crystalline Ti3AlN4 on amorphous ZrO2 by DFT (r2SCAN) (remark: a learned potential made the glass) => work function of the parted electrode 2.371 eV, unrelaxed work of separation 2.447 J/m²
crystalline TiZrN<sub>2</sub> deposited on a-ZrO<sub>2</sub>, with 7 O/nm² at the interface by DFT (r2SCAN) (remark: a learned potential made the glass) => work function of the parted electrode 5.057 eV
PtRe deposited on a-HfSiO<sub>4</sub> by DFT (r2SCAN) (remark: a learned potential made the glass) => work function of the parted electrode 4.919 eV, unrelaxed work of separation 0.851 J/m²
crystalline PtW deposited on a-HfO<sub>2</sub> by DFT (r2SCAN) (remark: a learned potential made the glass) => work function of the parted electrode 5.010 eV, unrelaxed work of separation 2.838 J/m²
crystalline Hf<sub>3</sub>MoN<sub>4</sub> deposited on a-HfSiO<sub>4</sub>, with 2 O/nm² at the interface by DFT (r2SCAN) (remark: a learned potential made the glass) => work function of the parted electrode 4.519 eV, unrelaxed work of separation 3.114 J/m²
BeSb deposited on a-HfSiO<sub>4</sub> by DFT (r2SCAN) (remark: a learned potential made the glass) => work function of the parted electrode 4.188 eV, unrelaxed work of separation 0.908 J/m²
largely disordered Sc deposited on a-HfO<sub>2</sub>, with 7 O/nm² at the interface by DFT (r2SCAN) (remark: a learned potential made the glass) => work function of the parted electrode 3.211 eV
crystalline Cr deposited on a-Al<sub>2</sub>O<sub>3</sub>, with 2 O/nm² at the interface by DFT (r2SCAN) (remark: a learned potential made the glass) => work function of the parted electrode 4.958 eV, unrelaxed work of separation 2.336 J/m²
crystalline W deposited on a-HfO<sub>2</sub>, with 4.5 O/nm² at the interface by DFT (r2SCAN) (remark: a learned potential made the glass) => work function of the parted electrode 5.403 eV, unrelaxed work of separation 3.251 J/m²
Rh<sub>3</sub>Ti deposited on a-ZrO<sub>2</sub> by DFT (r2SCAN) (remark: a learned potential made the glass) => work function of the parted electrode 4.338 eV, unrelaxed work of separation 2.418 J/m²
largely disordered Zr<sub>3</sub>Tl deposited on a-HfO<sub>2</sub>, with 7 O/nm² at the interface by DFT (r2SCAN) (remark: a learned potential made the glass) => work function of the parted electrode 3.739 eV
Hf<sub>3</sub>Mg deposited on a-Al<sub>2</sub>O<sub>3</sub> by DFT (r2SCAN) (remark: a learned potential made the glass) => work function of the parted electrode 3.493 eV, unrelaxed work of separation 3.000 J/m²
Pb3Cu on amorphous Al2O3 by DFT (r2SCAN) (remark: a learned potential made the glass) => work function of the parted electrode 3.845 eV, unrelaxed work of separation 0.201 J/m²
largely disordered LaTl deposited on a-Al<sub>2</sub>O<sub>3</sub> by DFT (r2SCAN) (remark: a learned potential made the glass) => work function of the parted electrode 2.691 eV, unrelaxed work of separation 2.553 J/m²
crystalline Al<sub>3</sub>Ta deposited on a-Al<sub>2</sub>O<sub>3</sub>, with 2 O/nm² at the interface by DFT (r2SCAN) (remark: a learned potential made the glass) => work function of the parted electrode 4.237 eV, unrelaxed work of separation 1.834 J/m²
crystalline Mo<sub>3</sub>Nb deposited on a-ZrO<sub>2</sub>, with 7 O/nm² at the interface by DFT (r2SCAN) (remark: a learned potential made the glass) => work function of the parted electrode 5.595 eV, unrelaxed work of separation 3.061 J/m²
crystalline VWN2 on amorphous Al2O3 with 2 O/nm² between them by DFT (r2SCAN) (remark: a learned potential made the glass) => work function of the parted electrode 4.752 eV, unrelaxed work of separation 2.695 J/m²
CoPt deposited on a-ZrO<sub>2</sub> by DFT (r2SCAN) (remark: a learned potential made the glass) => work function of the parted electrode 4.819 eV, unrelaxed work of separation 1.580 J/m²
crystalline TaVN2 on amorphous Al2O3 by DFT (r2SCAN) (remark: a learned potential made the glass) => work function of the parted electrode 2.992 eV, unrelaxed work of separation 1.672 J/m²
crystalline Pt<sub>3</sub>Au deposited on a-HfSiO<sub>4</sub> by DFT (r2SCAN) (remark: a learned potential made the glass) => work function of the parted electrode 5.609 eV, unrelaxed work of separation 0.574 J/m²
crystalline W<sub>3</sub>HfN<sub>4</sub> deposited on a-HfSiO<sub>4</sub>, with 7 O/nm² at the interface by DFT (r2SCAN) (remark: a learned potential made the glass) => work function of the parted electrode 5.415 eV
crystalline MoTiN<sub>2</sub> deposited on a-HfSiO<sub>4</sub>, with 2 O/nm² at the interface by DFT (r2SCAN) (remark: a learned potential made the glass) => work function of the parted electrode 4.474 eV, unrelaxed work of separation 1.750 J/m²
crystalline HfPb deposited on a-ZrO<sub>2</sub> by DFT (r2SCAN) (remark: a learned potential made the glass) => work function of the parted electrode 3.773 eV, unrelaxed work of separation 2.964 J/m²
crystalline Zr3Nb on amorphous Al2O3 with 2 O/nm² between them by DFT (r2SCAN) (remark: a learned potential made the glass) => work function of the parted electrode 3.661 eV, unrelaxed work of separation 3.347 J/m²